r2SCAN gives As1 Be1 Na1 (space group P4/nmm) a direction-averaged hole mass m$_h$ (harmonic mean) of 0.307 m0.
PBEsol predicts that Hg3 Mg5 S7 Se1 (space group P3m1) (+1% biaxial strain in the (0001) plane) has a direction-averaged hole mass m$_h$ (harmonic mean) of 0.331 m0, an energy relative to the unstrained structure of 1.319 meV per atom and a direction-averaged in-plane stress σ$_{ip}$ (positive for tension) of 0.907 GPa.
TASK gives Cd1 Pb1 Se2 (space group Amm2) (remark: doubtful: the gap is so narrow that the bands may be inverted) a direction-averaged hole mass m$_h$ (harmonic mean) of 0.179 m0.
TASK gives CAuClSe (space group Cmcm) (-1.5% biaxial strain in the (010) plane) a direction-averaged hole mass m$_h$ (harmonic mean) of 1.307 m0.
SOGGA predicts that Br6 Mg1 Sr2 (space group C2/m) has a direction-averaged hole mass m$_h$ (harmonic mean) of 1.393 m0.
r2SCAN+rVV10 gives Ge1 S1 Se1 Sn1 (space group Pm) (+0.75% shear strain between [100] and [001]) a direction-averaged hole mass m$_h$ (harmonic mean) of 0.788 m0, an energy relative to the unstrained structure of 0.111 meV per atom and a τ of 0.170 GPa.
r2SCAN+rVV10 gives 2H-strontium nickelate a direction-averaged hole mass m$_h$ (harmonic mean) of 3.578 m0.
mTASK gives Pb1 S7 Se1 Zn7 (space group P3m1) a direction-averaged hole mass m$_h$ (harmonic mean) of 0.607 m0 and a median energy of optical transitions of 7.595 eV.
rVV10 predicts that C$_8$H$_2$F$_4$O$_4$ (space group C2/m) (at 4.5 GPa) has a direction-averaged hole mass m$_h$ (harmonic mean) of 3.781 m0.
PBEsol gives Ge1 Hf3 N8 Si2 (space group Cm) (at 10 GPa) (remark: doubtful) a direction-averaged hole mass m$_h$ (harmonic mean) of 0.794 m0.
AM05 predicts that Na2 Se4 Si1 Zn1 (space group I$\bar{4}$) (at 4 GPa) has a direction-averaged hole mass m$_h$ (harmonic mean) of 0.474 m0.
r2SCAN gives Ca2SnO4 (space group I4/mmm) a direction-averaged hole mass m$_h$ (harmonic mean) of 1.291 m0.
WC gives In2 Nb1 O8 Sb1 (space group P2) (remark: doubtful) a direction-averaged hole mass m$_h$ (harmonic mean) of 4.088 m0.
PBEsol predicts that TiGeSi2O8 (space group P3) (remark: doubtful) has a direction-averaged hole mass m$_h$ (harmonic mean) of 2.097 m0.
rev-vdW-DF2 predicts that Cl4 F2 Sn1 Tl2 (space group C2/m) (+2% biaxial strain in the (001) plane) has a direction-averaged hole mass m$_h$ (harmonic mean) of 0.788 m0, an energy relative to the unstrained structure of 0.559 meV per atom and a direction-averaged in-plane stress σ$_{ip}$ (positive for tension) of 0.293 GPa.
rVV10 predicts that C$_8$H$_{20}$Cu$_2$I$_2$N$_4$S$_4$ (space group P$\bar{1}$) (at 1 GPa) (remark: doubtful) has a direction-averaged hole mass m$_h$ (harmonic mean) of 3.644 m0.
r2SCAN gives Cd4 Cs1 K1 Na2 P4 (space group I4mm) (remark: doubtful) a direction-averaged hole mass m$_h$ (harmonic mean) of 0.566 m0.
r2SCAN+rVV10 predicts that C$_6$H$_{18}$Si$_2$S (space group C2/c) (remark: doubtful) has a direction-averaged hole mass m$_h$ (harmonic mean) of 6.552 m0.
r2SCAN gives AlGa3PAs2Sb (space group P1) a direction-averaged hole mass m$_h$ (harmonic mean) of 0.170 m0.
TASK gives C6H4BBrO2 (space group C2/c) (-2.25% biaxial strain in the (001) plane) (remark: doubtful) a direction-averaged hole mass m$_h$ (harmonic mean) of 3.399 m0.
HISS gives alpha-oxygen (space group C2/m) (at 1.5 GPa) a direction-averaged hole mass m$_h$ (harmonic mean) of 3.896 m0 and a largest single-site spin moment (m$_{max}$) of 0.660 μB.
SOGGA predicts that Al1 Ga1 O3 (space group C2/c) (+1.6% biaxial strain in the (001) plane) has a direction-averaged hole mass m$_h$ (harmonic mean) of 2.055 m0.
r2SCAN predicts that I6 In2 La1 Na1 (space group R3) (-4.5% uniaxial strain along [0001]) has a direction-averaged hole mass m$_h$ (harmonic mean) of 1.734 m0, an energy relative to the unstrained structure of 2.429 meV per atom and a uniaxial stress (+ tensile, − compressive) of -0.361 GPa.
r2SCAN+D3(BJ) gives RbCdCl2Br (space group P4/mmm) (+1% uniaxial strain along [001]) a direction-averaged hole mass m$_h$ (harmonic mean) of 0.557 m0, an energy relative to the unstrained structure of 0.384 meV per atom and a uniaxial stress (+ tensile, − compressive) of 0.528 GPa.
LDA gives 8H-zinc sulfide (space group P6$_3$mc) (+2.4% biaxial strain in the (11-20) plane) a direction-averaged hole mass m$_h$ (harmonic mean) of 0.385 m0. Measurements on unstrained ZnS (phase not stated) find a hole mass of 0.57 m_e (weighted average).
r2SCAN predicts that KRbCd2Ir2Cl12 (space group C2) (remark: doubtful) has a direction-averaged hole mass m$_h$ (harmonic mean) of 3.053 m0.
mTASK predicts that lithium niobite (LiNbO$_2$) (space group P6$_3$/mmc) has a direction-averaged hole mass m$_h$ (harmonic mean) of 0.648 m0.
TM predicts that Sr4Bi2Se (space group I4/mmm) (remark: doubtful: the gap is so narrow that the bands may be inverted) has a direction-averaged hole mass m$_h$ (harmonic mean) of 0.125 m0.
r2SCAN predicts that Mg2SnSiAs4 (space group I-4) (+2% biaxial strain in the (100) plane, other dimensions held) has a direction-averaged hole mass m$_h$ (harmonic mean) of 0.249 m0, a median energy of optical transitions of 3.986 eV, an energy relative to the unstrained structure of 7.895 meV per atom and a direction-averaged in-plane stress σ$_{ip}$ (positive for tension) of 2.411 GPa.
SG4 predicts that MgGaBSe2STe (space group P1) (remark: doubtful) has a direction-averaged hole mass m$_h$ (harmonic mean) of 1.050 m0.
r2SCAN gives Ag2 Mg1 S2 Se1 Si1 Te1 (space group Cc) a direction-averaged hole mass m$_h$ (harmonic mean) of 0.722 m0 and a median energy of optical transitions of 4.556 eV.
r2SCAN predicts that B8 magnesium telluride (+1% uniaxial strain along [11-20]) has a direction-averaged hole mass m$_h$ (harmonic mean) of 0.342 m0, an energy relative to the unstrained structure of 0.526 meV per atom and a uniaxial stress (+ tensile, − compressive) of 0.644 GPa.